Relaxed structures from a DFT study of these cases:
- a 2-atom Zn cluster on hydroxylated α-Al2O3(0001), with 15.3 bridging OH per nm²
- a single Zn adatom on hydroxylated α-Al2O3(0001), with 15.3 bridging OH per nm²
- a 3-atom Zn cluster on hydroxylated α-Al2O3(0001), with 15.3 bridging OH per nm²
- a 4-atom Zn cluster on hydroxylated α-Al2O3(0001), with 15.3 bridging OH per nm²
- a 5-atom Zn cluster on hydroxylated α-Al2O3(0001), with 15.3 bridging OH per nm²
- a 6-atom Zn cluster on hydroxylated α-Al2O3(0001), with 15.3 bridging OH per nm²

They can include metastable forms and reference structures, such as a clean host or a free molecule. Learned potentials proposed many of the starting structures, and made any amorphous part.

A slab (Al49H21O84Zn5), relaxed in r2SCAN+rVV10 with the first 35 atoms held:
159
Lattice="12.5758 0 0 -6.2879 10.891 0 0 0 26" pbc="T T F"
Al 0.001 0 2
Al 8.085 1.556 2
Al 3.594 3.112 2
Al -0.897 4.668 2
Al 7.187 6.224 2
Al 2.696 7.78 2
Al -1.796 9.336 2
O 11.002 0.59 2.137
O 1.299 1.069 2.137
O 3.871 1.453 2.137
O 6.511 2.146 2.137
O 9.383 2.625 2.137
O -0.621 3.009 2.137
O 2.019 3.702 2.137
O 4.892 4.181 2.137
O 7.464 4.565 2.137
O -2.472 5.258 2.137
O 0.401 5.737 2.137
O 2.972 6.121 2.137
O 5.612 6.814 2.137
O -4.091 7.293 2.137
O -1.519 7.677 2.137
O 1.121 8.369 2.137
O 3.994 8.848 2.137
O 6.565 9.233 2.137
O -3.37 9.925 2.137
O -0.498 10.404 2.137
O 2.074 10.788 2.137
Al 5.39 1.038 3.002
Al 0.899 2.594 3.002
Al 8.984 4.149 3.002
Al 4.492 5.705 3.002
Al 0.001 7.261 3.002
Al -4.49 8.817 3.002
Al 3.594 10.373 3.002
Al 2.697 0.519 3.28
Al 10.779 2.076 3.28
Al 6.288 3.631 3.281
Al 1.797 5.188 3.283
Al -2.694 6.743 3.281
Al 5.39 8.297 3.282
Al 0.899 9.853 3.282
O 4.276 0.064 4.279
O 6.79 0.559 4.275
O 9.6 0.933 4.28
O -0.216 1.62 4.281
O 2.296 2.115 4.278
O 5.104 2.488 4.276
O 7.868 3.177 4.277
O 10.383 3.671 4.276
O 0.612 4.042 4.28
O 3.376 4.732 4.279
O 5.89 5.228 4.276
O 8.697 5.601 4.276
O -1.113 6.288 4.278
O 1.4 6.783 4.278
O 4.206 7.157 4.278
O 6.971 7.845 4.279
O -3.091 8.34 4.276
O -0.283 8.712 4.277
O 2.481 9.4 4.281
O 4.992 9.898 4.279
O -4.774 10.269 4.277
Al 8.083 1.555 5.146
Al -6.284 10.889 5.138
Al 3.596 3.111 5.152
Al -0.899 4.669 5.151
Al 7.185 6.222 5.152
Al 2.696 7.778 5.155
Al -1.792 9.332 5.152
Al 5.387 1.036 5.611
Al 0.898 2.596 5.608
Al 8.977 4.156 5.607
Al 4.486 5.705 5.613
Al 0 7.26 5.614
Al -4.488 8.813 5.609
Al 3.59 10.373 5.614
O 8.361 0.122 6.463
O 11.188 0.485 6.486
O 1.114 0.962 6.469
O 3.869 1.676 6.462
O 6.692 2.034 6.462
O 9.19 2.522 6.454
O -0.625 3.22 6.471
O 2.201 3.588 6.469
O 4.705 4.075 6.463
O 7.46 4.788 6.461
O -2.286 5.147 6.458
O 0.216 5.626 6.466
O 2.972 6.345 6.467
O 5.793 6.701 6.467
O 8.299 7.187 6.464
O -1.52 7.899 6.463
O 1.306 8.256 6.467
O 3.81 8.746 6.467
O 6.561 9.452 6.454
O -3.183 9.812 6.464
O -0.682 10.299 6.466
Al 2.712 0.518 7.386
Al 10.754 2.085 7.372
Al 6.287 3.629 7.389
Al 1.801 5.185 7.399
Al -2.693 6.739 7.388
Al 5.386 8.29 7.389
Al 0.901 9.851 7.392
Al 8.054 1.573 7.713
Al 3.573 3.135 7.724
Al -0.915 4.692 7.722
Al 7.163 6.242 7.722
Al 2.672 7.798 7.73
Al -1.814 9.352 7.724
Al 6.292 10.88 7.689
O 6.939 0.445 8.607
O 9.606 1.123 8.577
O -0.353 1.553 8.632
O 2.438 2.001 8.599
H 0.394 2.189 8.578
O 5.111 2.654 8.564
O 7.661 3.095 8.616
O 10.519 3.56 8.571
H 8.404 3.722 8.632
O 0.62 4.201 8.565
O 3.17 4.651 8.625
O 6.033 5.112 8.6
O 8.704 5.768 8.566
O -1.325 6.206 8.622
O 1.541 6.666 8.602
O 4.214 7.343 8.578
O 6.762 7.767 8.617
O -2.945 8.223 8.606
H 7.522 8.372 8.64
O -0.276 8.878 8.566
O 2.267 9.321 8.624
O 5.16 9.801 8.614
O -4.754 10.43 8.551
O -2.218 10.875 8.623
H 4.823 0.598 8.657
H 3.92 5.268 8.662
H -0.572 6.819 8.66
H 3.018 9.934 8.676
H 6.392 4.847 9.449
H -2.568 7.943 9.443
H 5.518 9.475 9.446
H 7.309 0.174 9.45
H 9.64 1.431 9.49
H 2.79 1.733 9.451
H 5.282 2.889 9.476
H -1.874 3.419 9.505
H 0.757 4.415 9.491
H 8.87 6.011 9.476
H 1.88 6.402 9.46
H 4.357 7.596 9.491
H -0.098 9.104 9.478
H -4.539 10.566 9.473
Zn -0.704 1.275 10.62
Zn 4.31 10.033 11.982
Zn -0.571 3.578 12.15
Zn 9.989 1.769 12.277
Zn -0.425 1.072 13.192

A slab (Al49H21O84Zn5), relaxed in r2SCAN+rVV10 with the first 35 atoms held:
159
Lattice="12.5758 0 0 -6.2879 10.891 0 0 0 26" pbc="T T F"
Al 0.001 0 2
Al 8.085 1.556 2
Al 3.594 3.112 2
Al -0.897 4.668 2
Al 7.187 6.224 2
Al 2.696 7.78 2
Al -1.796 9.336 2
O 11.002 0.59 2.137
O 1.299 1.069 2.137
O 3.871 1.453 2.137
O 6.511 2.146 2.137
O 9.383 2.625 2.137
O -0.621 3.009 2.137
O 2.019 3.702 2.137
O 4.892 4.181 2.137
O 7.464 4.565 2.137
O -2.472 5.258 2.137
O 0.401 5.737 2.137
O 2.972 6.121 2.137
O 5.612 6.814 2.137
O -4.091 7.293 2.137
O -1.519 7.677 2.137
O 1.121 8.369 2.137
O 3.994 8.848 2.137
O 6.565 9.233 2.137
O -3.37 9.925 2.137
O -0.498 10.404 2.137
O 2.074 10.788 2.137
Al 5.39 1.038 3.002
Al 0.899 2.594 3.002
Al 8.984 4.149 3.002
Al 4.492 5.705 3.002
Al 0.001 7.261 3.002
Al -4.49 8.817 3.002
Al 3.594 10.373 3.002
Al 2.697 0.519 3.281
Al 10.779 2.074 3.28
Al 6.288 3.631 3.282
Al 1.799 5.187 3.281
Al -2.695 6.744 3.28
Al 5.39 8.298 3.281
Al 0.899 9.854 3.282
O 4.277 0.065 4.28
O 6.789 0.559 4.278
O 9.598 0.933 4.28
O -0.216 1.622 4.28
O 2.297 2.115 4.278
O 5.107 2.488 4.278
O 7.869 3.178 4.28
O 10.383 3.673 4.279
O 0.614 4.044 4.278
O 3.378 4.732 4.28
O 5.89 5.226 4.277
O 8.7 5.6 4.28
O -1.115 6.289 4.28
O 1.399 6.782 4.279
O 4.207 7.156 4.278
O 6.97 7.845 4.278
O -3.091 8.338 4.278
O -0.285 8.71 4.281
O 2.479 9.401 4.282
O 4.992 9.896 4.278
O -4.775 10.268 4.277
Al 0.002 -0.001 5.146
Al -0.896 4.669 5.142
Al 8.084 1.555 5.152
Al 3.598 3.109 5.154
Al 7.185 6.223 5.151
Al 2.697 7.778 5.155
Al -1.796 9.335 5.154
Al 5.388 1.036 5.616
Al 0.902 2.592 5.608
Al 8.977 4.154 5.613
Al 4.489 5.704 5.614
Al 0 7.264 5.611
Al -4.493 8.819 5.61
Al 3.59 10.372 5.615
O 8.364 0.122 6.469
O 11.185 0.482 6.475
O 1.111 0.963 6.467
O 3.87 1.676 6.464
O 6.695 2.034 6.467
O 9.194 2.522 6.463
O -0.624 3.226 6.463
O 2.204 3.589 6.465
O 4.707 4.074 6.467
O 7.462 4.789 6.466
O -2.286 5.15 6.477
O 0.215 5.629 6.468
O 2.97 6.344 6.465
O 5.795 6.7 6.465
O 8.295 7.187 6.459
O -1.521 7.893 6.471
O 1.306 8.255 6.47
O 3.807 8.743 6.469
O 6.561 9.455 6.46
O -3.184 9.813 6.463
O -0.681 10.294 6.468
Al 2.703 0.515 7.396
Al 10.764 2.074 7.379
Al 6.289 3.629 7.398
Al 1.81 5.182 7.392
Al -2.711 6.75 7.383
Al 5.388 8.293 7.394
Al 0.905 9.852 7.398
Al 12.565 0.004 7.708
Al 8.059 1.574 7.725
Al 3.575 3.13 7.728
Al -0.902 4.669 7.7
Al 7.159 6.242 7.723
Al 2.674 7.798 7.731
Al -1.811 9.358 7.729
O 6.935 0.442 8.607
O 9.608 1.123 8.582
O -0.389 1.557 8.621
O 2.437 2.001 8.596
H 0.369 2.175 8.59
O 5.114 2.654 8.569
O 7.661 3.097 8.622
O -2.047 3.57 8.593
O 0.628 4.202 8.562
O 3.171 4.652 8.623
O 6.038 5.113 8.61
O 8.71 5.784 8.575
O -1.274 6.218 8.63
O 1.539 6.665 8.604
H -0.524 6.847 8.584
O 4.216 7.327 8.57
O 6.76 7.767 8.618
O -2.954 8.227 8.584
H 7.507 8.389 8.645
O -0.273 8.869 8.567
O 2.271 9.318 8.629
O 5.14 9.792 8.606
O -4.766 10.435 8.567
O -2.22 10.875 8.626
H 4.816 0.603 8.665
H 8.409 3.717 8.656
H 3.925 5.264 8.661
H 3.026 9.93 8.672
H 7.287 0.18 9.461
H 9.704 1.404 9.497
H 2.759 1.744 9.466
H 5.278 2.876 9.486
H -1.732 3.285 9.46
H 0.795 4.42 9.483
H 6.397 4.851 9.463
H 8.797 6.046 9.497
H 1.879 6.399 9.462
H 4.392 7.544 9.485
H -2.721 8.035 9.498
H -0.107 9.08 9.486
H 5.49 9.525 9.461
H -4.611 10.654 9.488
Zn -1.439 6.036 10.826
Zn -0.521 1.167 10.907
Zn -0.809 3.698 11.735
Zn 9.252 4.393 11.774
Zn 1.491 2.527 11.887

A slab (Al49H21O84Zn5), relaxed in r2SCAN+rVV10 with the first 35 atoms held:
159
Lattice="12.5758 0 0 -6.2879 10.891 0 0 0 26" pbc="T T F"
Al 0.001 0 2
Al 8.085 1.556 2
Al 3.594 3.112 2
Al -0.897 4.668 2
Al 7.187 6.224 2
Al 2.696 7.78 2
Al -1.796 9.336 2
O 11.002 0.59 2.137
O 1.299 1.069 2.137
O 3.871 1.453 2.137
O 6.511 2.146 2.137
O 9.383 2.625 2.137
O -0.621 3.009 2.137
O 2.019 3.702 2.137
O 4.892 4.181 2.137
O 7.464 4.565 2.137
O -2.472 5.258 2.137
O 0.401 5.737 2.137
O 2.972 6.121 2.137
O 5.612 6.814 2.137
O -4.091 7.293 2.137
O -1.519 7.677 2.137
O 1.121 8.369 2.137
O 3.994 8.848 2.137
O 6.565 9.233 2.137
O -3.37 9.925 2.137
O -0.498 10.404 2.137
O 2.074 10.788 2.137
Al 5.39 1.038 3.002
Al 0.899 2.594 3.002
Al 8.984 4.149 3.002
Al 4.492 5.705 3.002
Al 0.001 7.261 3.002
Al -4.49 8.817 3.002
Al 3.594 10.373 3.002
Al 2.696 0.519 3.281
Al 10.781 2.075 3.28
Al 6.288 3.632 3.28
Al 1.797 5.188 3.281
Al -2.694 6.743 3.281
Al 5.39 8.298 3.281
Al 0.898 9.853 3.281
O 4.277 0.066 4.282
O 6.788 0.561 4.279
O 9.6 0.933 4.28
O -0.215 1.62 4.281
O 2.297 2.113 4.279
O 5.107 2.489 4.281
O 7.868 3.177 4.281
O 10.381 3.669 4.278
O 0.613 4.043 4.279
O 3.377 4.733 4.279
O 5.891 5.226 4.277
O 8.697 5.599 4.279
O -1.114 6.289 4.279
O 1.399 6.783 4.278
O 4.207 7.157 4.279
O 6.97 7.846 4.279
O -3.092 8.339 4.278
O -0.283 8.713 4.279
O 2.48 9.401 4.281
O 4.992 9.896 4.279
O -4.773 10.268 4.279
Al 8.085 1.555 5.142
Al -6.284 10.889 5.146
Al 3.593 3.111 5.151
Al -0.898 4.668 5.15
Al 7.185 6.224 5.151
Al 2.695 7.778 5.154
Al -1.794 9.334 5.156
Al 5.386 1.038 5.616
Al 0.898 2.594 5.611
Al 8.98 4.154 5.609
Al 4.487 5.707 5.611
Al -0.003 7.261 5.614
Al -4.489 8.816 5.613
Al 3.594 10.371 5.613
O 8.356 0.119 6.456
O 11.192 0.482 6.475
O 1.112 0.963 6.472
O 3.87 1.677 6.468
O 6.694 2.038 6.481
O 9.193 2.52 6.465
O -0.624 3.224 6.467
O 2.204 3.589 6.462
O 4.703 4.076 6.463
O 7.459 4.779 6.469
O -2.286 5.146 6.46
O 0.215 5.627 6.461
O 2.97 6.345 6.464
O 5.797 6.7 6.462
O 8.298 7.184 6.461
O -1.52 7.901 6.465
O 1.305 8.257 6.467
O 3.809 8.745 6.468
O 6.562 9.454 6.458
O -3.184 9.814 6.467
O -0.681 10.301 6.47
Al 2.705 0.517 7.399
Al 10.775 2.079 7.383
Al 6.273 3.636 7.39
Al 1.799 5.184 7.394
Al -2.692 6.741 7.394
Al 5.39 8.291 7.39
Al 0.898 9.847 7.393
Al 12.57 0 7.707
Al 8.073 1.555 7.701
Al 3.568 3.131 7.722
Al -0.913 4.695 7.72
Al 7.167 6.244 7.722
Al 2.672 7.795 7.729
Al -1.818 9.353 7.731
O 9.618 1.096 8.546
O 6.951 0.455 8.618
O -0.389 1.545 8.647
O 2.433 2.005 8.599
H 0.366 2.168 8.621
O 5.113 2.668 8.581
O 7.705 3.1 8.642
O -2.058 3.563 8.577
H 8.447 3.737 8.597
O 0.623 4.204 8.555
O 3.169 4.652 8.621
O 6.036 5.113 8.596
H 3.917 5.272 8.649
O 8.707 5.764 8.556
O -1.322 6.207 8.622
O 1.539 6.666 8.601
O 4.216 7.328 8.569
O 6.761 7.764 8.619
O -2.951 8.223 8.603
O -0.275 8.886 8.571
O 2.271 9.321 8.625
O 5.148 9.788 8.614
O -4.761 10.431 8.562
O -2.221 10.875 8.63
H 4.815 0.602 8.677
H -0.569 6.82 8.662
H 7.519 8.372 8.653
H 3.029 9.928 8.653
H 5.523 9.492 9.449
H 7.325 0.158 9.453
H 9.738 1.265 9.488
H 2.745 1.76 9.474
H 5.203 2.953 9.495
H -1.776 3.379 9.479
H 0.795 4.386 9.482
H 6.326 4.921 9.494
H 8.846 5.989 9.481
H 1.871 6.392 9.459
H 4.384 7.554 9.483
H -2.616 7.947 9.46
H -0.11 9.111 9.486
H -4.579 10.604 9.486
Zn -0.561 1.072 10.881
Zn 7.501 2.75 10.865
Zn 9.958 2.487 11.672
Zn -0.084 3.48 11.849
Zn 8.771 4.884 11.761

A slab (Al49H21O84Zn5), relaxed in r2SCAN+rVV10 with the first 35 atoms held:
159
Lattice="12.5758 0 0 -6.2879 10.891 0 0 0 26" pbc="T T F"
Al 0.001 0 2
Al 8.085 1.556 2
Al 3.594 3.112 2
Al -0.897 4.668 2
Al 7.187 6.224 2
Al 2.696 7.78 2
Al -1.796 9.336 2
O 11.002 0.59 2.137
O 1.299 1.069 2.137
O 3.871 1.453 2.137
O 6.511 2.146 2.137
O 9.383 2.625 2.137
O -0.621 3.009 2.137
O 2.019 3.702 2.137
O 4.892 4.181 2.137
O 7.464 4.565 2.137
O -2.472 5.258 2.137
O 0.401 5.737 2.137
O 2.972 6.121 2.137
O 5.612 6.814 2.137
O -4.091 7.293 2.137
O -1.519 7.677 2.137
O 1.121 8.369 2.137
O 3.994 8.848 2.137
O 6.565 9.233 2.137
O -3.37 9.925 2.137
O -0.498 10.404 2.137
O 2.074 10.788 2.137
Al 5.39 1.038 3.002
Al 0.899 2.594 3.002
Al 8.984 4.149 3.002
Al 4.492 5.705 3.002
Al 0.001 7.261 3.002
Al -4.49 8.817 3.002
Al 3.594 10.373 3.002
Al 2.695 0.518 3.282
Al 10.78 2.074 3.282
Al 6.29 3.631 3.281
Al 1.797 5.188 3.28
Al -2.695 6.743 3.28
Al 5.39 8.299 3.282
Al 0.899 9.855 3.282
O 4.277 0.066 4.28
O 6.79 0.559 4.278
O 9.597 0.933 4.279
O -0.214 1.621 4.28
O 2.298 2.117 4.279
O 5.107 2.489 4.278
O 7.87 3.176 4.282
O 10.382 3.672 4.278
O 0.616 4.045 4.279
O 3.378 4.732 4.28
O 5.891 5.226 4.279
O 8.699 5.6 4.28
O -1.116 6.289 4.278
O 1.4 6.782 4.278
O 4.206 7.154 4.281
O 6.97 7.844 4.28
O -3.092 8.339 4.278
O -0.286 8.711 4.28
O 2.479 9.4 4.28
O 4.992 9.894 4.279
O -4.776 10.268 4.279
Al 3.597 3.11 5.143
Al -0.898 4.667 5.143
Al 0.001 -0.001 5.156
Al 8.088 1.554 5.156
Al 7.188 6.223 5.154
Al 2.695 7.78 5.155
Al -1.798 9.336 5.155
Al 5.392 1.035 5.613
Al 0.898 2.592 5.614
Al 8.979 4.149 5.615
Al 4.492 5.706 5.61
Al -0.004 7.268 5.607
Al -4.495 8.819 5.613
Al 3.592 10.371 5.615
O 8.363 0.12 6.468
O 11.186 0.477 6.469
O 1.114 0.965 6.469
O 3.868 1.673 6.459
O 6.698 2.032 6.469
O 9.2 2.521 6.471
O -0.626 3.23 6.457
O 2.211 3.596 6.473
O 4.708 4.074 6.472
O 7.464 4.789 6.469
O -2.29 5.146 6.478
O 0.206 5.631 6.455
O 2.97 6.335 6.472
O 5.795 6.699 6.469
O 8.296 7.186 6.463
O -1.522 7.896 6.471
O 1.306 8.258 6.464
O 3.807 8.738 6.47
O 6.564 9.456 6.468
O -3.187 9.814 6.466
O -0.683 10.296 6.468
Al 2.693 0.513 7.4
Al 10.781 2.07 7.395
Al 6.301 3.628 7.399
Al 1.78 5.193 7.373
Al -2.706 6.746 7.389
Al 5.393 8.296 7.397
Al 0.903 9.852 7.396
Al 12.553 0.018 7.731
Al 8.066 1.574 7.731
Al 3.592 3.105 7.7
Al -0.914 4.67 7.705
Al 7.165 6.243 7.727
Al 2.677 7.8 7.731
Al -1.817 9.357 7.728
O 0.635 4.216 8.545
O 6.935 0.443 8.609
O 9.608 1.105 8.574
O -0.423 1.544 8.625
O 2.448 2.019 8.601
O 5.123 2.65 8.561
O 7.663 3.096 8.63
O -2.029 3.565 8.628
O 3.231 4.667 8.636
O 6.032 5.114 8.606
H 3.984 5.294 8.585
O 8.711 5.776 8.579
O -1.282 6.219 8.622
O 1.528 6.668 8.571
H -0.533 6.847 8.571
O 4.215 7.311 8.57
O 6.764 7.764 8.625
O -2.957 8.227 8.588
O -0.278 8.875 8.573
O 2.271 9.317 8.63
O 5.134 9.777 8.607
O -4.77 10.446 8.579
O -2.224 10.876 8.625
H 4.815 0.601 8.662
H 0.334 2.152 8.66
H 8.414 3.712 8.676
H 7.514 8.383 8.652
H 3.024 9.931 8.665
H 7.297 0.174 9.457
H 9.776 1.339 9.487
H 2.754 1.775 9.48
H 5.301 2.812 9.489
H -1.633 3.261 9.451
H 0.742 4.41 9.488
H 6.367 4.852 9.467
H 8.828 6.041 9.497
H 1.695 6.473 9.5
H 4.376 7.524 9.49
H -2.7 8.019 9.493
H -0.124 9.118 9.487
H 5.489 9.511 9.459
H -4.606 10.688 9.491
Zn 2.891 4.469 10.705
Zn -1.446 6.118 10.943
Zn 0.67 5.084 11.966
Zn 1.806 2.895 12.366
Zn 2.815 5.004 13.224

A slab (Al49H21O84Zn5), relaxed in r2SCAN+rVV10 with the first 35 atoms held:
159
Lattice="12.5758 0 0 -6.2879 10.891 0 0 0 26" pbc="T T F"
Al 0.001 0 2
Al 8.085 1.556 2
Al 3.594 3.112 2
Al -0.897 4.668 2
Al 7.187 6.224 2
Al 2.696 7.78 2
Al -1.796 9.336 2
O 11.002 0.59 2.137
O 1.299 1.069 2.137
O 3.871 1.453 2.137
O 6.511 2.146 2.137
O 9.383 2.625 2.137
O -0.621 3.009 2.137
O 2.019 3.702 2.137
O 4.892 4.181 2.137
O 7.464 4.565 2.137
O -2.472 5.258 2.137
O 0.401 5.737 2.137
O 2.972 6.121 2.137
O 5.612 6.814 2.137
O -4.091 7.293 2.137
O -1.519 7.677 2.137
O 1.121 8.369 2.137
O 3.994 8.848 2.137
O 6.565 9.233 2.137
O -3.37 9.925 2.137
O -0.498 10.404 2.137
O 2.074 10.788 2.137
Al 5.39 1.038 3.002
Al 0.899 2.594 3.002
Al 8.984 4.149 3.002
Al 4.492 5.705 3.002
Al 0.001 7.261 3.002
Al -4.49 8.817 3.002
Al 3.594 10.373 3.002
Al 2.697 0.519 3.281
Al 10.78 2.076 3.28
Al 6.288 3.632 3.28
Al 1.797 5.188 3.283
Al -2.694 6.743 3.282
Al 5.39 8.297 3.281
Al 0.899 9.853 3.282
O 4.277 0.065 4.282
O 6.789 0.56 4.278
O 9.599 0.932 4.279
O -0.215 1.62 4.28
O 2.297 2.115 4.279
O 5.106 2.488 4.28
O 7.867 3.177 4.278
O 10.382 3.671 4.277
O 0.612 4.043 4.28
O 3.377 4.732 4.28
O 5.891 5.227 4.278
O 8.697 5.6 4.279
O -1.113 6.289 4.28
O 1.399 6.782 4.279
O 4.207 7.157 4.279
O 6.971 7.845 4.28
O -3.091 8.339 4.279
O -0.283 8.712 4.279
O 2.481 9.4 4.281
O 4.993 9.896 4.279
O -4.774 10.268 4.279
Al 8.085 1.555 5.144
Al -6.284 10.889 5.143
Al 3.594 3.111 5.154
Al -0.898 4.669 5.155
Al 7.184 6.224 5.155
Al 2.696 7.777 5.157
Al -1.793 9.333 5.156
Al 5.386 1.037 5.615
Al 0.898 2.594 5.61
Al 8.979 4.156 5.607
Al 4.487 5.707 5.613
Al -0.001 7.26 5.615
Al -4.488 8.814 5.613
Al 3.593 10.371 5.614
O 8.358 0.119 6.459
O 11.192 0.482 6.477
O 1.115 0.961 6.471
O 3.87 1.677 6.468
O 6.693 2.034 6.477
O 9.189 2.519 6.455
O -0.624 3.223 6.47
O 2.202 3.588 6.468
O 4.703 4.074 6.463
O 7.461 4.784 6.471
O -2.287 5.146 6.463
O 0.214 5.626 6.469
O 2.972 6.345 6.468
O 5.796 6.702 6.466
O 8.299 7.185 6.469
O -1.518 7.9 6.467
O 1.305 8.256 6.47
O 3.809 8.745 6.471
O 6.562 9.452 6.461
O -3.184 9.812 6.468
O -0.681 10.3 6.471
Al 2.708 0.516 7.398
Al 10.763 2.082 7.374
Al 6.277 3.633 7.389
Al 1.8 5.184 7.398
Al -2.691 6.74 7.395
Al 5.388 8.292 7.398
Al 0.899 9.849 7.395
Al 8.07 1.558 7.705
Al 3.572 3.131 7.726
Al -0.916 4.689 7.731
Al 7.166 6.244 7.728
Al 2.671 7.798 7.731
Al -1.816 9.353 7.731
Al 6.287 10.884 7.7
O 6.953 0.454 8.626
O 9.617 1.106 8.553
O -0.361 1.556 8.629
O 2.437 2.004 8.603
H 0.392 2.184 8.574
O 5.118 2.663 8.577
O 7.699 3.107 8.622
O 10.511 3.557 8.568
H 8.448 3.735 8.577
O 0.623 4.199 8.567
O 3.17 4.653 8.625
O 6.025 5.115 8.589
O 8.705 5.762 8.573
O -1.323 6.206 8.629
O 1.54 6.665 8.606
O 4.214 7.334 8.577
O 6.761 7.765 8.626
O -2.947 8.222 8.609
O -0.274 8.884 8.573
O 2.271 9.323 8.626
O 5.148 9.798 8.614
O -4.758 10.43 8.563
O -2.219 10.876 8.63
H 4.819 0.601 8.675
H 3.921 5.27 8.652
H -0.569 6.819 8.665
H 7.515 8.377 8.658
H 3.027 9.933 8.664
H 7.345 0.15 9.45
H 9.722 1.33 9.49
H 2.762 1.75 9.47
H 5.238 2.918 9.497
H -1.901 3.374 9.502
H 0.781 4.389 9.493
H 6.282 4.903 9.492
H 8.864 6.002 9.486
H 1.888 6.396 9.46
H 4.375 7.571 9.491
H -2.584 7.953 9.456
H -0.107 9.118 9.487
H 5.493 9.526 9.47
H -4.576 10.601 9.488
Zn -0.687 1.413 10.695
Zn 7.506 2.97 10.953
Zn 9.717 2.148 11.972
Zn 11.124 0.286 12.84
Zn -0.609 2.624 12.936

A slab (Al49H21O84Zn5), relaxed in PBEsol with the first 35 atoms held:
159
Lattice="12.5758 0 0 -6.2879 10.891 0 0 0 26" pbc="T T F"
Al 0.001 0 2
Al 8.085 1.556 2
Al 3.594 3.112 2
Al -0.897 4.668 2
Al 7.187 6.224 2
Al 2.696 7.78 2
Al -1.796 9.336 2
O 11.002 0.59 2.137
O 1.299 1.069 2.137
O 3.871 1.453 2.137
O 6.511 2.146 2.137
O 9.383 2.625 2.137
O -0.621 3.009 2.137
O 2.019 3.702 2.137
O 4.892 4.181 2.137
O 7.464 4.565 2.137
O -2.472 5.258 2.137
O 0.401 5.737 2.137
O 2.972 6.121 2.137
O 5.612 6.814 2.137
O -4.091 7.293 2.137
O -1.519 7.677 2.137
O 1.121 8.369 2.137
O 3.994 8.848 2.137
O 6.565 9.233 2.137
O -3.37 9.925 2.137
O -0.498 10.404 2.137
O 2.074 10.788 2.137
Al 5.39 1.038 3.002
Al 0.899 2.594 3.002
Al 8.984 4.149 3.002
Al 4.492 5.705 3.002
Al 0.001 7.261 3.002
Al -4.49 8.817 3.002
Al 3.594 10.373 3.002
Al 2.696 0.519 3.292
Al 10.779 2.074 3.292
Al 6.288 3.631 3.293
Al 1.799 5.187 3.293
Al -2.695 6.744 3.292
Al 5.39 8.298 3.293
Al 0.899 9.854 3.294
O 4.274 0.067 4.29
O 6.787 0.556 4.288
O 9.601 0.933 4.29
O -0.217 1.624 4.29
O 2.296 2.113 4.288
O 5.109 2.488 4.288
O 7.867 3.18 4.29
O 10.381 3.67 4.289
O 0.618 4.043 4.288
O 3.376 4.735 4.29
O 5.889 5.225 4.287
O 8.703 5.601 4.29
O -1.116 6.291 4.29
O 1.397 6.78 4.289
O 4.21 7.156 4.288
O 6.969 7.848 4.289
O -3.093 8.336 4.288
O -0.282 8.711 4.29
O 2.478 9.403 4.291
O 4.99 9.893 4.288
O -4.771 10.268 4.287
Al 8.084 1.556 5.164
Al 3.596 3.11 5.167
Al -0.896 4.667 5.155
Al 7.185 6.223 5.164
Al 2.697 7.778 5.167
Al -1.796 9.335 5.167
Al -6.285 10.89 5.157
Al 5.386 1.036 5.627
Al 0.901 2.591 5.621
Al 8.978 4.154 5.625
Al 4.489 5.704 5.625
Al -0.001 7.262 5.624
Al -4.493 8.818 5.623
Al 3.59 10.372 5.626
O 8.362 0.123 6.484
O 11.186 0.482 6.491
O 1.114 0.96 6.483
O 3.866 1.676 6.482
O 6.695 2.033 6.486
O 9.195 2.521 6.481
O -0.626 3.226 6.478
O 2.204 3.589 6.486
O 4.707 4.073 6.485
O 7.46 4.79 6.482
O -2.284 5.151 6.493
O 0.216 5.626 6.485
O 2.971 6.346 6.482
O 5.795 6.7 6.485
O 8.294 7.186 6.48
O -1.523 7.894 6.487
O 1.306 8.256 6.488
O 3.809 8.743 6.485
O 6.559 9.456 6.475
O -3.185 9.812 6.486
O -0.682 10.294 6.486
Al 2.702 0.515 7.421
Al 10.765 2.075 7.403
Al 6.289 3.629 7.416
Al 1.809 5.184 7.415
Al -2.709 6.748 7.407
Al 5.389 8.293 7.414
Al 0.904 9.852 7.416
Al 12.564 0.005 7.73
Al -0.905 4.671 7.728
Al 8.057 1.575 7.752
Al 3.574 3.131 7.754
Al 7.158 6.243 7.751
Al 2.673 7.8 7.755
Al -1.815 9.358 7.756
O 6.931 0.438 8.643
O 9.61 1.108 8.61
O -0.384 1.563 8.646
O 2.427 2.002 8.634
H 0.385 2.192 8.615
O 5.117 2.637 8.597
O -2.056 3.568 8.63
O 0.63 4.187 8.59
O 6.032 5.108 8.645
O 8.712 5.765 8.602
O 1.533 6.663 8.637
H -0.511 6.867 8.615
O 4.218 7.31 8.597
O -2.963 8.224 8.622
O -0.27 8.852 8.595
O 5.133 9.789 8.643
O -4.767 10.42 8.599
H 4.832 0.623 8.682
O 7.665 3.106 8.656
H 8.427 3.733 8.665
O 3.176 4.66 8.657
H 3.943 5.283 8.678
O -1.271 6.225 8.656
O 6.762 7.775 8.652
H 7.526 8.401 8.666
O 2.276 9.328 8.661
H 3.044 9.946 8.684
O -2.215 10.883 8.658
H 7.348 0.134 9.466
H 9.723 1.415 9.526
H 2.784 1.721 9.494
H 5.283 2.903 9.512
H -1.709 3.28 9.499
H 0.773 4.418 9.523
H 6.45 4.809 9.471
H 8.827 6.025 9.535
H 1.923 6.358 9.473
H 4.392 7.575 9.511
H -2.671 7.986 9.52
H -0.103 9.104 9.513
H 5.545 9.493 9.473
H -4.632 10.686 9.522
Zn -0.613 1.179 10.948
Zn -1.474 5.999 10.884
Zn -0.826 3.676 11.828
Zn 9.239 4.388 11.946
Zn 1.41 2.396 12.122
